Calculated properties

When RuRh3 (Pm-3m) is calculated with optB86b-vdW, the theoretical band gap is 0.0 eV.